Computed values

At the PBEsol level, tetragonal CaY<sub>2</sub>Zn<sub>2</sub>Au (space group I4mm) shows an elastic constant C33 of 90.68 GPa, an elastic constant C44 of 37.35 GPa, a Poisson's ratio (Hill average) of 0.283, a longitudinal speed of sound in a polycrystal of 3.905 km/s, a transverse speed of sound in a polycrystal of 2.149 km/s and an elastic Debye temperature of 252.7 K.